First-principles data

LDA gives the Na₆SiTe(112̄0) surface in P6̄m2, No. 187 (t_film = 5.3 Å) (remark: doubtful) an E_vac − EF of 2.48 eV.
PBE gives the RuIr(112̄0) surface in R3̄m, No. 166 (t_film = 6.7 Å) an E_vac − EF of 4.42 eV.
r2SCAN gives Sc substituting for Ti in a sheet of TiSe2 (8.33% Sc) an E_vac − EF of 5.84 eV.
PBE predicts that the FeCo₃(1 1 0) surface in P4/mmm, No. 123 (t_film = 5.3 Å) has an E_vac − EF of 4.56 eV.
PBE gives the L11 NiCu(112̄0) surface in R3̄m, No. 166 (t_film = 5.0 Å) an E_vac − EF of 4.41 eV.
r2SCAN+rVV10 gives the Pb₃Si₅(112̄0) surface in R3m, No. 160 (t_film = 10.7 Å) an E_vac − EF of 4.59 eV.
RPBE gives the HT-lithium cobaltate(112̄0) surface (t_film = 5.6 Å) an E_vac − EF of 4.04 eV. Experimentally, LiCoO2 (R-3m) has a work function of 4.36 eV (p-type).
r2SCAN gives the TiZrCN(1 1 0) surface in P4/mmm, No. 123 (t_film = 9.0 Å) an E_vac − EF of 3.04 eV.
r2SCAN predicts that the Cu₂TlSe₂(1 0 1) surface in I4/mmm, No. 139 (t_film = 7.3 Å) has an E_vac − EF of 5.37 eV.
revPBE predicts that the NiTeSe(112̄0) surface in P3m1, No. 156 (t_film = 9.3 Å) has an E_vac − EF of 4.63 eV.
rev-vdW-DF2 predicts that a sheet of GeSb2S2Te2 in R3m (2 layers) (remark: doubtful) has an E_vac − EF of 6.32 eV.
WC predicts that the Sc₃Cd(0001) surface in P6₃/mmc, No. 194 (t_film = 10.4 Å) has an E_vac − EF of 3.74 eV.